First-principles data

PdTa2S5, sheet, on the lattice of PdTa2Se5
functional: r2SCAN
electron affinity: 5.3 eV

PbSi4CGe4 (R3m)
functional: PBE
crystallographic density D_x: 4.849 g/cm3
⟨d_NN⟩: 2.318 Å
cell parameter a: 3.589 Å
lattice parameter c: 57.28 Å
mean first-shell distance at the Pb site: 2.484 Å

CdMn3Se4 (P3m1), +0.8% (0001) biaxial strain
functional: PBE0
calculated energy band gap: 2.3 eV

ordered TiIn0.25Al0.75 (Cmmm)
functional: PET-OMAD-S (machine-learned potential)
remark: without LO-TO splitting
highest phonon wavenumber at q = 0 (without LO–TO splitting): 310 cm-1

ordered CdSe0.5Te0.5 (P3m1)
functional: GW (G₀W₀@PBEsol)
calculated energy band gap: 0.8 eV

Bi2Sb2P3I3 (Cm)
functional: PBE+D3(BJ)
ΔH_f: 0.0 eV atom⁻¹

MgGeN2 (P3m1), -0.75% (0001) biaxial strain
functional: LDA
energy difference ΔE with respect to the unstrained lattice: 1.321 meV per atom
mean in-plane stress σ_∥ (positive = tensile): -2.535 GPa

In2Si3O9 (P63/mcm)
functional: MACE-MPA-0 (machine-learned potential)
ΔH_f: -2.4 eV atom⁻¹